- AlGaInP3 [Pm], lead substitutional on gallium (PbGa) (site 1 of 2), sublattice concentration 1/4: vdW-DF-cx (remark: doubtful) total spin moment per cell 0.237 Bohr magnetons, highest spin moment of any atom 0.048 Bohr magnetons
- WTi2Ge2 [P4/mbm], neutral hydrogen at an interstitial site (H_i), 30-atom supercell, elemental reference states: rev-vdW-DF2 (remark: doubtful: it includes the strain energy of another functional's geometry) energy of formation -0.4 eV
- PtHf6P2 [P-62m]: MACE-MPA-0 (machine-learned potential) (remark: without LO-TO splitting) highest-frequency Γ mode without LO–TO splitting 217 1/cm
- Cd6S4TeSe [C2]: PET-OMAD-S+D3(BJ) (machine-learned potential) volume per atom 21 Å3/atom
- (100) Sn2Au3Sr surface [C2/m], 8.3 Å slab: HISS (remark: doubtful: it includes the strain energy of another functional's geometry) E_surf 0.6 J/m2
- ZrAsS [C2/m], neutral N interstitial, 30-atom cell, from the pure elements: r2SCAN energy of formation 0.9 eV
- SnCuPd2 [P4/mmm]: r2SCAN cell length a 3.972 Å, lattice parameter c 7.812 Å
- IrCa4O6 [R-3c], indium substitutional on calcium (InCa) (8-fold site), sublattice concentration 1/16: r2SCAN0 theoretical largest eigenvalue gap in the neighborhood of the Fermi level 1.636 eV, theoretical HOMO-LUMO energy gap ΔE_HL 0.846 eV, total spin moment per cell 3 Bohr magnetons, highest spin moment of any atom 0.595 Bohr magnetons
- In4GaAlSb6 [C2], Sn substituting for In (site 1 of 4), 8.33% Sn: r2SCAN average DOS within approximately ±0.4 eV of the Fermi level 0.385 states/eV per atom
- barium metavanadate (BaV2O6) [C2/m], fluorine substitutional on oxygen (F_O) (site 2 of 3), sublattice concentration 1/36: CAM-B3LYP (remark: doubtful) theoretical largest eigenvalue gap in the neighborhood of the Fermi level 3.630 eV, theoretical HOMO-LUMO energy gap ΔE_HL 3.630 eV
- (001) WLa2N4 surface [Fddd], 16.4 Å slab: HSE06 E_surf 1.0 J/m2
- Al4Ga3N7 [C2/m], mercury substitutional on aluminum (HgAl) (site 2 of 2), sublattice concentration 1/16: PBEsol (remark: doubtful: the moment doesn't fit the electron count, so bands are partly filled on this k-mesh) total spin moment per cell 0.882 Bohr magnetons, highest spin moment of any atom 0.139 Bohr magnetons
- (110) CoNbTa surface [Fmmm], 6.4 Å slab: SOGGA average DOS within approximately ±0.2 eV of the Fermi level 1.157 states/eV per atom
- In2Ru [P4/mmm], neutral indium on the ruthenium site (InRu), In-rich environment, 24 atoms per supercell: HSE06 (remark: doubtful: it includes the strain energy of another functional's geometry) energy of formation 1.4 eV
- Zr2HfCN2 [I4/mmm], phosphorus substitutional on carbon (PC), sublattice concentration 1/5: PBEsol average DOS within approximately ±0.4 eV of the Fermi level 0.287 states/eV per atom
- SnRh3 [Fmmm]: HSE12 average DOS within approximately ±0.4 eV of the Fermi level 0.633 states/eV per atom, isotropic shear modulus μ (Hill approximation) 83.77 GPa, E_VRH 224.8 GPa, ν_H 0.342, polycrystalline longitudinal sound velocity 5.399 km/s, polycrystalline transverse sound velocity 2.647 km/s
- dirubidium rhodizonate (RbC3O3) [C2/m], neutral carbon vacancy (VC) (site 2 of 2), 28-atom host supercell: PBEsol theoretical largest eigenvalue gap in the neighborhood of the Fermi level 1.857 eV, theoretical HOMO-LUMO energy gap ΔE_HL 0.632 eV
- rhenium ditelluride (ReTe2), nanosheet: LDA IP 4.9 eV
- (100) Ga2InAuLa surface [Imm2], 4.3 Å slab: PET-OMat-S (machine-learned potential) E_surf 0.8 J/m2
- (11-20) CuNiCo2 surface [P3m1], 6.2 Å slab: PBEsol magnetization M 1.0 μ_B/atom
- RuCo4Si5 [P4/mmm]: r2SCAN ΔE_f -0.3 eV/atom
- CuZrSiP [P4/nmm]: PET-OMat-S (machine-learned potential) volume per atom 15 Å3/atom
- TiMoPd6 [Pmm2], neutral Mo vacancy, 32-atom cell: PBEsol average DOS within approximately ±0.4 eV of the Fermi level 0.653 states/eV per atom
- WMg3O6 [R-3], sulfur substitutional on oxygen (SO) (site 1 of 2), 8.33% S doping: WC theoretical largest eigenvalue gap in the neighborhood of the Fermi level 2.520 eV, theoretical HOMO-LUMO energy gap ΔE_HL 2.520 eV
- PtRh2 [I4/mmm]: PBEsol θ_D from elastic constants 419.1 K
- Nb4InGaB2 [P-6m2], Pb substituting for In, 1 in 4: PBEsol substitutional energy 0.3 eV
- zinc tetracyanidoborate (ZnB2C8N8), neutral carbon vacancy (VC) (site 2 of 2) in a sheet, 19-atom host supercell: PBEsol total spin moment per cell 2 Bohr magnetons
- Ge2Si5 [Cm], neutral germanium vacancy (VGe) (site 1 of 4), Si-rich environment, 42 atoms per supercell: vdW-DF-cx (remark: doubtful: it includes the strain energy of another functional's geometry) energy of formation 2.4 eV
- Rb3AuI2 [I4/mmm]: PET-MAD-S 1.6+D3(BJ) (machine-learned potential) lowest zone-centre optic mode frequency (negative when imaginary) 16.34 1/cm
- CrZrBa2O6 [I4/mmm]: HSE06 highest spin moment of any atom 1.821 Bohr magnetons
- ordered AlAs0.25P0.75 [Pm-3m]: SevenNet-0 (machine-learned potential) volume per atom 17 Å3/atom
- Nb2TiSi6 [C222]: HSE03 average DOS within approximately ±0.4 eV of the Fermi level 0.236 states/eV per atom